## clean Ru(0001) surface, surface Ru atom (bonded to 9 Ru, and to B of the adsorbate; level with the adsorbate-free surface's top heavy atom) beside reacted BCl3 (split into BCl2 (on Ru) and Cl (on Ru)), θ = 0.99 nm⁻²
r2SCAN ΔSCF on r2SCAN+rVV10 geometries results
remark: its lab check passed, but had no case like this; other products may be lower
Ru 3d5/2 BE (vs. EF, one-point calibration to experiment): 279.59 eV
Ru 3d5/2 binding energy shift relative to the substrate peak: -0.41 eV
initial-state component of the Ru 3d5/2 binding energy shift with respect to the substrate line: -0.39 eV
final-state component of the Ru 3d5/2 CLS (referenced to the substrate line): -0.02 eV